rutile germanium oxide, Mo incorporated on the Ge sublattice, charge +1, spin 1/2, about D2h symmetry, nucleus: Mo with 6 O at 1.92 to 1.94 Å, part of the defect and with the most spin
functional: PBEsol on HSE06 geometries
∫(ρ↑ − ρ↓) dV over the atom's Voronoi cell: 0.761 electrons

CHCHC on Al-terminated Ni2Al3(10-11)
functional: rev-vdW-DF2
remark: this method missed its lab check
formation energy relative to CH4(g) and H2(g): 3.12 eV

an interstitial O2 molecule in amorphous In-Ga oxide (In:Ga = 3:1), Fermi level at the conduction band minimum, against O2 gas
functional: HSE06 (relaxed in HSE06)
remark: a learned potential made the glass; not checked against measurements, and a related check on crystals missed; without dispersion
standard deviation among sites neighboring voids of the formation energy of the defect with charge 0: 0.23 eV
standard deviation among sites neighboring voids of the formation energy of the defect with charge -1: 0.30 eV
standard deviation among sites neighboring voids of the formation energy of the defect with charge -2: 0.24 eV

hydroxylated α-cristobalite SiO2(101) (single silanols, 4.9 OH/nm²), band of the O-H stretch of hydrogen-bonded OH bonded to Si (2 modes per cell) at the reacting site before the step Hf-O-H* + ZnEt2 → Hf-O-ZnEt* + C2H6 (earlier: HfCl4 binds at O-H and loses Cl as HCl, then H2O replaces the grafted group's Cl with OH, releasing HCl (three times)), 1.6 nm² cell
functional: r2SCAN+rVV10
remark: such values missed their lab check in r2SCAN+rVV10
intensity-weighted mean harmonic frequency: 3338 1/cm
harmonic frequency with H replaced by D: 2438 1/cm

Al(CH3CH(CH2)CH3)3 adsorbed on Al/Ni-terminated NiAl(110) precovered with 6.1 Cl per nm², 1.64 nm² cell
functional: optB88-vdW//rev-vdW-DF2
remark: the same calculation in rev-vdW-DF2 missed its lab check on clean surfaces; the layer rearranges into a higher form than its reference, and a lower one may exist; an adsorbed state may be short-lived; it may split as it lands; the search may have missed a lower arrangement of the layer; it binds differently on the clean surface
change in adsorption energy relative to the clean surface (positive = weaker binding): 0.05 eV

3C-silicon carbide, Au interstitial
functional: DFT (r2SCAN)
remark: the guest may have taken a host atom's site
nearest-neighbor Au-C distance (charge state +2): 2.06 Å

reaction Si3H8* + Cl* → SiH3SiH2SiH2* + HCl* on Co/Si-terminated CoSi(100) precovered with 8.5 Cl per nm², 1.17 nm² cell
functional: rev-vdW-DF2
remark: not checked against measurements; the surface itself rearranges; it may split as it lands; the layer rearranges into a higher form than its reference, and a lower one may exist
ΔE_rxn (species adsorbed separately): 0.24 eV

beta-gallia (C2/m), complex formed by C incorporated on the O sublattice and Mg incorporated on the Ga sublattice, charge 0, spin 1/2, on the O site with 3 Ga at a mean 1.91 Å and the Ga site with 6 O at a mean 2.00 Å, about C1 symmetry, nucleus: Mg with 5 O at 1.98 to 2.10 Å, part of the defect, 2.74 Å from the atom with the most spin
functional: DD-PBE0 on HSE06 geometries
remark: the isotropic part lacks core polarization
isotropic hyperfine constant a(²⁵Mg): -3.42 MHz
²⁵Mg axial hyperfine parameter b (A∥ = a + 2b): -0.69 MHz

pristine hexagonal La2O3(0001), C atom (bonded to 3 H and N; one of 2 alike) of intact adsorbed SiMe3(NMe2), coverage 0.83 per nm²
functional: r2SCAN ΔSCF on r2SCAN+rVV10 geometries
remark: not checked against measurements
C 1s core-level shift in the initial-state approximation, referenced to C bonded to 3 H and N in gaseous Me3SiNMe2: 0.49 eV

hexagonal tantalum diboride (P6/mmm), vacancy-mediated Ga diffusion, on Ta's site, paired with a vacancy of Ta
functional: DFT (r2SCAN)
Bader charge on Ga at the saddle point: 0.66 e
magnetic moment of Ga at the transition state: 0 μB
transition-state relaxation volume: 4.2 Å^3
shortest Ga-B interatomic distance at the saddle point: 2.19 Å
shortest Ga-Ta interatomic distance at the saddle point: 2.45 Å

adsorbed CH3CHOH on Mo(110) with preadsorbed C6H6 at 1.7 per nm², 1.75 nm² cell
functional: rev-vdW-DF2
remark: this method missed its lab check on clean surfaces
formation energy E_f with respect to gaseous CH4, H2O and H2: 1.25 eV

amorphous In2O3 (a-In2O3), In atom (bonded to 6 O; 3.73 Å from the defect) at an O vacancy (charge +2; the missing O was bonded to 3 In; nearest metals In at 2.0 Å, In at 2.1 Å, In at 2.2 Å, In at 3.4 Å and In at 3.6 Å)
functional: LAK on r2SCAN geometries
remark: such values missed their lab check, which had only other elements; a learned potential made the glass
¹¹⁵In quadrupolar coupling constant C_Q: -224 MHz

gaseous ScPhCl2, name: dichloro(phenyl)scandium
functional: ωB97M-V without VV10//ωB97X-D3(BJ)
remark: not checked against measurements
static isotropic electronic polarizability α_iso: 19.8 Å^3

germanium dangling bond with two Ge neighbors and one O neighbor, near the interface between Ge(001) and HfO2, 0.4 Å into the Ge from interface 2, the lower (001) face of Ge against HfO2, total charge -1, reaction: Ge-H + H in a bond of the channel → bare Ge + H2
functional: HISS
remark: one path at one site in one model; the bonds that change differ from those named; may include a change elsewhere in the stack; the reactants have a lower arrangement; not checked against measurements
energy of the initial state relative to the neutral dangling bond alone, H2 in the gas and an electron at the conduction edge of Ge: 0.30 eV

a bilayer of MoSiGeN4 (N-Si-N-Mo-N-Ge-N from the bottom) on WSi2N4 sliding from AbBcBbA BaAcAaB to AbBcBbA CbBaBbC stacking, sites lettered from the bottom, anions in capitals, strained to a common lattice
functional: optB86b-vdW
remark: not checked against measurements
in-plane lattice parameter a: 2.930 Å
change in the electrostatic potential jump, upper minus lower vacuum: 0.1 mV
switchable 2D polarization (half the absolute change in out-of-plane dipole moment per unit area): 0.000 pC/m
peak interlayer shear stress (out of AbBcBbA BaAcAaB stacking): 1204 MPa

BH3* + F* → BH2* + HF* over Ir(211) at an F precoverage of 12.8 per nm², 1.09 nm² cell
functional: rev-vdW-DF2
remark: the layer rearranges into a higher form than its reference, and a lower one may exist
r(B···H) of the scissile bond in the transition structure: 2.15 Å
H-F bond length in the transition state (forming bond): 1.37 Å
imaginary frequency of the transition state (magnitude, rigid slab): 886 1/cm
net Bader charge of the adsorbate at the transition state: 0.13 e
ZPVE correction to the forward barrier height: -0.08 eV

substitutional tantalum on an niobium site in a-Ni60Nb40, mean over sites
functional: DFT (r2SCAN)
remark: this method missed its lab check; a learned potential made the glass; only 2 sites gave a value; sites were chosen for an easy hop of the host's atom
difference in vacancy-mediated diffusion activation energy from Nb self-diffusion, taken as barrier difference less vacancy binding energy: 0.13 eV

initially bare cubic TaN(100), then modified (added Cl: 2.6 per nm²), recoil ejection of Cl from the surface, kick along the outward normal to the Cl atom, which has 1 Cl-Ta bond to the surface and is outermost, 0.77 nm² cell at 0 K, one trajectory after a recoil of 4.657 eV
functional: r2SCAN molecular dynamics
remark: the fragment may still share charge with the slab where its flight was stopped
peak magnitude of the restoring force acting on the Cl recoil: 2.14 eV/Å
height of the Cl atom above its initial position when the force peaks: 0.60 Å
emission angle with respect to the normal at the moment the chlorine escapes the surface: 2 °
parallel kinetic energy E∥ of Cl on clearing the surface: 0.00 eV
slab KE as Cl clears the surface: 0.10 eV
maximum substrate atom displacement at the moment of Cl escape: 0.12 Å

bare CoO(100) surface, ligand transfer O* + SF4 → O-SF3* + F*, which hands F to a top Co atom (originally bonded to 5 O), 1.42 nm² cell
functional: RPBE//r2SCAN+rVV10
remark: not checked against measurements; includes a rearrangement of the surface
reaction energy relative to the separated reactants: -0.32 eV

H:Si(111) surface, reaction Cl(g) + H* → HCl(g) (abstraction by a radical) at a surface Si atom, 1.15 nm² cell
functional: transition-state theory on HSE06-D3(BJ)//r2SCAN+rVV10 with a CCSD(T) cluster correction
remark: r2SCAN+rVV10 missed its lab check on barriers; a lower path may exist; a state is metallic, and so sensitive to the k-mesh; its electronic state is in doubt; other bonds change too; the surface has already gained unpaired spins
log10(k/s⁻¹) from the adsorbed state at 400 °C: 6.8
log10(k/s⁻¹) from the adsorbed state at 600 °C: 8.4
log10(k/s⁻¹) from the adsorbed state at 800 °C: 9.4
log10(k/s⁻¹) from the adsorbed state at 1000 °C: 10.1

initially bare Rh(100), after adsorbing 3.5 F per nm², reaction HF(g) → F(surface) + 1/2 H2(g), 1.15 nm² cell
functional: rev-vdW-DF2//r2SCAN+rVV10
remark: r2SCAN+rVV10 missed its lab check
mean ΔE_rxn from zero up to this coverage: -0.13 eV

one F atom on free-standing monolayer 1H-MoS2 with a double S vacancy spanning both faces at minimum separation, at the transition state for passing through
functional: r2SCAN+rVV10
remark: bonds of the sheet break open
distance from the midplane of the sheet: 0.00 Å
F Bader charge: -0.78 e
PAW-sphere magnetic moment of F: 0.02 μB
shortest distance between the guest F and the Mo atoms of the sheet: 2.09 Å
greatest distance by which a membrane atom is displaced: 0.46 Å
sheet deformation energy: 2.43 eV

polar Pca2₁ phase of Hf0.5Zr0.5O2 with 6.25 cat.% Y and H on 3.12% of anion sites, stress-free, one quasi-random Hf15Zr15Y2O62H2 cell, uniform polarization reversal with oxygen crossing the cation planes, through Pbcm
functional: r2SCAN+rVV10
remark: not checked against measurements
barrier height for polarization switching: 141.2 meV per formula unit
energy difference between the reversed and initial states at fixed dopant positions: 1.5 meV per formula unit
spontaneous polarization Ps (half the switched charge along c): 66.1 μC/cm²

amorphous indium gallium zinc oxide with an atomic ratio of In:Ga:Zn = 1:4:1, Ga atom (bonded to 4 O at 1.84 to 1.93 Å), defect-free, quenched sample 4
functional: DFT (r2SCAN)
remark: such values missed their lab check; a learned potential made the glass; the sign means little, as η is near 1
C_Q(⁷¹Ga): 16.4 MHz
electric field gradient asymmetry parameter: 0.99